DFT results

orthorhombic Ag$_2$IF (Cmce) by r²SCAN => ε$_∞$ (r2SCAN) 5.92
triclinic Cs$_4$ZnSe$_3$ (P-1) by r2SCAN+rVV10 => ρ 4.16 g/cm^3, energy relative to competing phases 14 meV atom⁻¹, E$_{coh}$ 2.88 eV per atom
monoclinic KSbS$_2$ (C2/c) by PBEsol => bulk modulus 18 GPa
RuSbS (P21) by r2SCAN+rVV10 => volume per atom 18.4 Å³/atom